crystal; symmetry; system; theory; remark; surface formation energy [J/m2]
Ag8PbMg16CdGa6S32; P-42m; (201) surface; r2SCAN; -; 0.61
monoclinic ZnCu₁₆NiGe₆; #6; (100)-oriented surface, spin polarization neglected; r2SCAN; -; 1.12
tetragonal Hf₅As₄; #87; (100)-oriented surface; r2SCAN; -; 0.94
orthorhombic Zr₂Si₃Te; #63; (010)-oriented surface; r2SCAN; -; 0.07
rhombohedral Zr₁₅YO₁₂N₁₃; #146; (11-20)-oriented surface; r2SCAN; may be polar; 1.54
trigonal Ti₆O₂N; #162; (11-21)-oriented surface; r2SCAN; -; 2.12
tetragonal Ga₂Mg₂BaN₄; #83; (120)-oriented surface; r2SCAN; -; 1.04
rhombohedral ordered GaTe₀.₃₇₅S₀.₆₂₅; #160; (11-20)-oriented surface; r2SCAN+rVV10; -; 0.75
hexagonal AlZrPt₂; #194; (10-12)-oriented surface; PBEsol; -; 2.05
orthorhombic In₃Sc₃Se₄S₂; #63; (001)-oriented surface; r2SCAN+rVV10; may be polar; 0.67
tetragonal ordered Ba₀.₅Sr₀.₅HfO₃; #123; (001)-oriented surface; r2SCAN; -; 1.21
pyrochlore Ta₂Cd₂O₇; -; (211)-oriented surface; r2SCAN; -; 1.58
BaCu6HgIn6O14; R-3; (02-21) surface; r2SCAN; may be polar; 0.86
K2La(NO3)5·2H2O; Fdd2; (131) surface; r2SCAN; -; 0.22
rhombohedral Ga₅Cd₅Zr₁₆N₈; #160; (0001)-oriented surface; r2SCAN; -; 0.87
Ba24SbN7F24; Cm; (110) surface; r2SCAN; -; 0.28
Ag8CuMg15Ga7TiS32; P1; (011) surface; r2SCAN; -; 0.58
cubic Ti₂Nd₂O₇; #227; (331)-oriented surface; r2SCAN; -; 1.16
cubic RhPrTe; #216; (331)-oriented surface; r2SCAN; may be polar; 1.01
tetragonal AlAuPd₂; #123; (103)-oriented surface; r2SCAN; -; 1.44
monoclinic Be₂BPN₄; #7; (100)-oriented surface; r2SCAN; may be polar; 2.67
ilmenite-type MgSnO3; R-3; (10-17) surface; r2SCAN; -; 1.22
orthorhombic GaPt; #62; (012)-oriented surface; r2SCAN; -; 1.28
tetragonal AlGa₂Nb; #119; (110)-oriented surface; r2SCAN; -; 1.66